Formula	Symmetry	Case	Method	Calculated bandgap [eV]
SnSe2	-	sheet	LDA (VWN)	0.7
SnBrI	P3m1, #156	-	GW (G0W0 from LDA)	2.8